Ta3Mo3B2P [#189] (spin-restricted) was studied in r²SCAN, where its V/N equals 14 A^3/atom.